First-principles data

| Crystal | Space group | Functional | Remark | Result |
|---|---|---|---|---|
| Ag4GeO5 | I4 | r2SCAN | - | mean Bader charge (Ag) 0.79 e; mean Bader charge (Ge) 2.42 e; mean Bader charge (O) -1.11 e |
| Bi2CaMg2 | P-3m1 | r2SCAN with spin–orbit coupling | - | valence spin splitting 0.00 meV; valence spin splitting coefficient α 0.00 eV Å; conduction spin splitting 0.00 meV; conduction spin splitting coefficient α 0.00 eV Å |
| Co2Rh4GaAl | P4/mmm | r2SCAN | - | nearest neighbours (Co–Rh) 2.56 Å; nearest neighbours (Rh–Al) 2.56 Å; nearest neighbours (Rh–Ga) 2.58 Å |
| C6H38B2MgN18 | R-3 | r2SCAN+rVV10 | - | field gradient Vzz (Mg) -0.111 ×10²¹ V/m²; field gradient's asymmetry (Mg) 0.00; quadrupole coupling size (Mg) 0.535 MHz; highest NQR line (Mg) 0.160 MHz; field gradient Vzz (B) -0.29 ×10²¹ V/m²; field gradient's asymmetry (B) 0.00 |
| LaNi2Rh3 | P6/mmm | r2SCAN | - | states at the Fermi level 0.94 per eV per atom |
| C8HN4O2Rb | P2_1/c | r2SCAN+rVV10 | - | distance to the next valence band 0.00 eV |
| O6Se2V | P4cc | r2SCAN+U | - | mean electron mass 6.30 m_e |
| AgScSe2 | P-3m1 | r2SCAN | - | hole mass (in the ab plane) 0.33 m_e; hole mass (along c) 0.65 m_e |
| B6C3Th2Zr | P6/mmm | r2SCAN | - | absorption of a small sphere in water (400 to 700 nm) 19 μm²/μm³; absorption of a small sphere in water (700 to 1350 nm) 6.4 μm²/μm³ |
| TlMg(SO4)2 | R-3 | r2SCAN | - | energy of formation -1.64 eV/atom |
| CoMnP2 | Pmn2_1 | r2SCAN | - | electrons per atom (filled shells, Mn 3d) 6.0; band centre from the Fermi level (filled shells, Mn 3d) -2.47 eV; electrons per atom (filled shells, Co 3d) 8.0; band centre from the Fermi level (filled shells, Co 3d) -2.33 eV; electrons per atom (filled shells, P 3p) 3.6; band centre from the Fermi level (filled shells, P 3p) -4.98 eV |
| BrFILa | R3m | r2SCAN with spin–orbit coupling | - | valence spin splitting 0.00 meV; conduction spin splitting 11 meV; conduction spin splitting coefficient α 0.13 eV Å |
| IrSnSr | C2/m | r2SCAN | - | nearest neighbours (Ir–Sn) 2.64 Å; nearest neighbours (Sr–Ir) 2.93 Å |
| HgI4Pb2 | R-3m | r2SCAN+rVV10 | - | energy of formation -0.57 eV/atom |
| CsCaPS4 | P21/m | r2SCAN+rVV10 | - | mean Bader charge (Cs) 0.84 e; mean Bader charge (Ca) 1.55 e; mean Bader charge (P) 1.61 e; mean Bader charge (S) -1.00 e |
| lithium hexahydroxoplatinate(IV) | P-3 | r2SCAN+rVV10 | - | mean electron mass 1.50 m_e |
| IrNb6Rh | Pm-3 | r2SCAN | - | colour CIELAB (L*) 85; colour CIELAB (a*) -2; colour CIELAB (b*) 2; colour CIELAB (C*) 3 |
| Fe4GeO8 | C2/m | r2SCAN+U shifted to the HSE06 gap | - | refractive index at 589 nm (at 53° from c) 2.16; refractive index at 589 nm (at 20° from a) 2.18; refractive index at 589 nm (at 12° from b) 2.27 |
| C3Ta2Ti4Zn3 | C2/c | r2SCAN | - | volume 13.9 Å³/atom |
| Ce6Pd12In5 | P63/mcm | r2SCAN | - | magnetisation 0.046 T; spin polarisation at Fermi level 10 % |
| In2Pd5Y | I4/mmm | r2SCAN | metallic, and in good metals electrons carry most of the heat | bulk over shear modulus 2.65; longitudinal sound speed 4.45 km/s; transverse sound speed 2.23 km/s; mean sound speed 2.50 km/s; Debye temperature 288 K; minimum lattice thermal conductivity 0.74 W/(m K) |
| Pd4TiZn3 | Pmma | r2SCAN | - | states at the Fermi level per eV per atom of its element (Ti 3d) 1.19; states at the Fermi level per eV per atom of its element (Pd 4d) 0.15; states at the Fermi level per eV per atom of its element (Zn 3d) 0.006 |
| CaEuPBr | R3m | r2SCAN+rVV10 | - | plasma frequency 0.55 eV; rms Fermi velocity 1.49 ×10⁵ m/s; resistivity times mean free path 383 ×10⁻¹⁶ Ω m²; lowest plasma frequency 0.47 eV; highest plasma frequency 0.59 eV; resistivity times mean free path along best axis 333 ×10⁻¹⁶ Ω m² |
| CPY2 | P1 | r2SCAN | - | plasma frequency 0.77 eV; rms Fermi velocity 1.56 ×10⁵ m/s; resistivity times mean free path 142 ×10⁻¹⁶ Ω m²; lowest plasma frequency 0.51 eV; highest plasma frequency 0.96 eV; resistivity times mean free path along best axis 94.9 ×10⁻¹⁶ Ω m² |
| AgCrF6Ni | P-31c | HSE06 | - | calculated band gap 4.65 eV |
| Ga5Mg6 | C2/m | r2SCAN | - | wavelength (dip in reflectance) 630 nm; reflectance (dip in reflectance) 77 % |
| CaScY2 | P4/mmm | r2SCAN | metallic, and in good metals electrons carry most of the heat | bulk over shear modulus 1.73; longitudinal sound speed 4.33 km/s; transverse sound speed 2.47 km/s; mean sound speed 2.75 km/s; Debye temperature 253 K; minimum lattice thermal conductivity 0.49 W/(m K) |
| merwinite (tricalcium magnesium disilicate) | - | r2SCAN | - | elastic constant (C44) 65.3 GPa; elastic constant (C55) 44.1 GPa; elastic constant (C66) 76.9 GPa; elastic constant (C15) -2.9 GPa; elastic constant (C25) 17.7 GPa; elastic constant (C35) 10.3 GPa |
| CuF6Ga | C2/m | r2SCAN+rVV10 | - | mean Bader basin volume (Cu) 7.1 Å³; mean Bader basin volume (Ga) 6.5 Å³; mean Bader basin volume (F) 12.7 Å³ |
| Ag2BaLa | Pmn2_1 | r2SCAN | - | wavelength (dip in reflectance) 460 nm; reflectance (dip in reflectance) 44 % |
| Rb2SnTe4Zn | I-42m | r2SCAN+rVV10 | - | field gradient Vzz (Rb) 4.80 ×10²¹ V/m²; field gradient's asymmetry (Rb) 0.14; quadrupole coupling size (Rb) 15.5 MHz; highest NQR line (Rb) 7.77 MHz; field gradient Vzz (Zn) -0.74 ×10²¹ V/m²; field gradient's asymmetry (Zn) 0.00 |
| C12H18MoN6O3 | R-3 | r2SCAN+rVV10 | - | elastic constant (C11) 24.2 GPa; elastic constant (C12) 7.1 GPa; elastic constant (C13) 18.1 GPa; elastic constant (C33) 32.0 GPa; elastic constant (C44) 10.5 GPa; elastic constant (C14) 2.5 GPa |